At the PBEsol level, a 2D sheet of TiPO3 shows a ⟨dNN⟩ of 1.678 Å, a vertical distance between the top and bottom atoms of 2.788 Å, a lattice constant a of 4.859 Å and a first-shell ⟨d⟩ at the O site of 1.553 Å.
According to PBEsol, hexagonal zirconium monosulfide (P6_3/mmc) (on the lattice of TiS) has a ⟨dNN⟩ of 2.448 Å and a ⟨d⟩ from the Zr site to its 6 NNs of 2.448 Å.
At the PBE level, Fe5Co4Pt2Ni3 (P4mm) (+3% uniaxial strain along [001], other dimensions held) shows a ⟨dNN⟩ of 2.486 Å, a shortest center-to-vertex distance in the Pt coordination polyhedron of 2.670 Å and a maximum distance from Pt to its first-shell neighbors of 3.100 Å.
At the PBEsol level, ZrGe3Si2N8 (C2) (+3% biaxial strain in the (001) plane, other dimensions held) shows a ⟨dNN⟩ of 1.809 Å, a shortest center-to-vertex distance in the Zr coordination polyhedron of 2.040 Å and a maximum distance from Zr to its first-shell neighbors of 2.065 Å.
According to PBEsol, monoclinic SnZnCs6S6 (Cm) (+2.4% biaxial strain in the (100) plane, other dimensions held) has a ⟨dNN⟩ of 2.797 Å, a shortest center-to-vertex distance in the Sn coordination polyhedron of 2.396 Å and a maximum distance from Sn to its first-shell neighbors of 2.428 Å.
According to rev-vdW-DF2, PbCdS2 (Pmn21) (on the lattice of PbCdSe2) has a ⟨dNN⟩ of 2.599 Å and a ⟨d⟩ from the S site to its 3 NNs of 2.684 Å.
According to PBE, trigonal LaLi3PSb (P3m1) (on the lattice of Li3LaPAs) has a ⟨dNN⟩ of 2.623 Å and a ⟨d⟩ from the Sb site to its 10 NNs of 2.895 Å.
According to r2SCAN, NbCoSi (P-62m) (+3.38% shear strain between [0001] and [1-100]) has a ⟨dNN⟩ of 2.420 Å, a shortest center-to-vertex distance in the Si coordination polyhedron of 2.334 Å and a maximum distance from Si to its first-shell neighbors of 2.635 Å.
At the PBE+D3(BJ) level, trigonal RuSbBr6 (P-31m) (on the lattice of RuIrBr6) shows a ⟨dNN⟩ of 2.569 Å and a ⟨d⟩ from the Sb site to its 6 NNs of 2.737 Å.
According to PBEsol, a 2D sheet of ZnTeO4 (on the lattice of ZnWO4) has a ⟨dNN⟩ of 1.890 Å, a vertical distance between the top and bottom atoms of 4.493 Å and a ⟨d⟩ from the Te site to its 4 NNs of 1.896 Å.
At the PBEsol level, orthorhombic ordered Sr0.5Ca0.5RuO3 (Amm2) (+1.6% uniaxial strain along [001], other dimensions held) shows a ⟨dNN⟩ of 2.075 Å, a shortest center-to-vertex distance in the O coordination polyhedron of 1.940 Å and a maximum distance from O to its first-shell neighbors of 2.034 Å.
According to PBE, orthorhombic strontium zirconium oxide (Imma) (on the lattice of SrRuO3) has a ⟨dNN⟩ of 2.096 Å and a ⟨d⟩ from the Zr site to its 6 NNs of 2.033 Å.